DFT results

According to RPBE, the Σ7 (321)[-111] symmetric tilt grain boundary in bcc Nb (remark: the same calculation in r2SCAN missed its lab check) has a grain boundary energy of 0.975 J/m².
At the RPBE level, the Σ13 (52-70)[0001] symmetric tilt grain boundary in hcp Ru (remark: the same calculation in r2SCAN missed its lab check) shows a grain boundary energy of 1.816 J/m².